Computed values

Formula  System  Functional  Remark  Result
H-covered Si(001)-2×1  band of the Si-B stretch of BH2 bonded to two Si (mixed with the motion of the slab's own bonds; the lower in wavenumber of 2 such; one mode per cell) at the reacting site after the step BH3(g) + H* → BH2* + H2(g) (at a surface Si atom), 2.4 nm² cell  r2SCAN+rVV10  the product may have lower forms  average bond length for the stretching mode 2.088 Å; longitudinal Cartesian force constant between the bonded atoms 5.1 eV/Å²; band composition (share of the assigned motion) 67 %
amorphous SiO₂ surface with 4.1 OH groups per nm²  band of the antisymmetric C-H stretch of CH3 bonded to N (the higher in wavenumber of 2 such; 4 modes per cell) at the reacting site after the step O-H* + SiMe2(NMe2)2 → O-SiMe(NMe2)2* + CH4, 1.5 nm² cell  r2SCAN+rVV10  one small patch, and a learned potential made the glass; the product may have lower forms  average bond length for the stretching mode 1.092 Å; longitudinal Cartesian force constant between the bonded atoms 30.0 eV/Å²
β-Si₃N₄(0001) with 6.0 NH₂/nm² and 6.0 NH/nm²  band of the Si-N stretch of NH2 bonded to Si (mixed with the motion of the slab's own bonds; 4 modes per cell) at the reacting site before the step N-H* + MoF6 → N-MoF5* + HF, 1.5 nm² cell  rev-vdW-DF2  -  average bond length for the stretching mode 1.741 Å